First-principles data

[r²SCAN+rVV10] La2SiO5(100) [P2_1/c] with a Bi(01-12) [R-3m] overlayer (remark: this method failed a lab check: work of separation): work of separation = 0.501 J/m²
[r²SCAN+rVV10] CaSO4(010) [Cmcm] with a Ca2Sn(100) [Pnma] overlayer: work of separation = 0.667 J/m², shortest distance across = 2.28 Å, interface dipole = -0.0886 eV
[r²SCAN+rVV10] SrN2O6(100) [Pa-3] with an Au(100) [Fm-3m] overlayer, lattice match 2 (remark: this method failed a lab check: work of separation): work of separation = 0.300 J/m²
[r²SCAN+rVV10] K2PtS2(001) [Immm] with a Ge2Sb2Te5(0001) [P-3m1] overlayer: work of separation = 0.379 J/m², shortest distance across = 3.46 Å, interface dipole = 2.01 eV
[r²SCAN+rVV10] W(111) [Im-3m] with a LuIr2(111) [Fd-3m] overlayer, lattice match 3: work of separation = 4.86 J/m², shortest distance across = 2.41 Å, contact potential = 1.24 eV
[r²SCAN+rVV10] Pd7Se4(110) [P2_12_12] with a Mo(110) [Im-3m] overlayer: work of separation = 3.63 J/m², shortest distance across = 2.52 Å
[r²SCAN+rVV10] BiVO4(010) [C2/c] with a HfZrO4(001) [P2_1] [ferroelectric hafnia (100)] overlayer: work of separation = 2.32 J/m², shortest distance across = 2.22 Å, interface dipole = -0.0993 eV
[r²SCAN+rVV10] HfO2(210) [Pca2_1] with a MgBe2N2(0001) [P-3m1] overlayer: work of separation = 1.38 J/m², shortest distance across = 1.59 Å, interface dipole = -0.909 eV